First-principles data

When C on N's site next to Mg on Si's site in β-Si3N4 (P63/m) (charge -1, on the N site with 3 Si at 1.73 Å) is calculated with r2SCAN, the Bader charge of N (one atom 2.8 Å from the defect's centre) is -2.32 e, the Bader charge of N (one atom 3.1 Å from the defect's centre) is -2.32 e, the Bader charge of Si (mean over 3 atoms 3.4 Å from the defect's centre) is 3.07 e, the Bader charge of N (one atom 3.5 Å from the defect's centre) is -2.32 e, the Bader charge of Si (mean over 2 atoms 3.6 Å from the defect's centre) is 3.09 e and the Bader charge of N (one atom 3.7 Å from the defect's centre) is -2.32 e.
When Mg-substituted wurtzite ZnO (75% cation-site substitution) (stress-free, Mg36Zn12O48 SQS supercell, one configuration) is calculated with LDA (remark: not checked against measurements), the electromechanical coupling kt² is 24.1 %.